DFT results

Within r2SCAN, TiNb4MoSn2 (space group R3m) is found to have a formation enthalpy of -0.06 eV/atom.
In the lab, MgTiO3 (geikielite, R-3) shows a formation enthalpy of -1572.6 kJ/mol, or -3.2598 eV/atom (298.15 K). Within r2SCAN, MgTiO3 (space group R-3c) is found to have a formation enthalpy of -3.11 eV/atom.
Within r2SCAN, PbThTe3 (space group Fddd) is found to have a formation enthalpy of -1.05 eV/atom.
Zn2Al3SiAsTe7 (space group Pm) was studied in HSE06, where its formation enthalpy equals -0.47 eV/atom.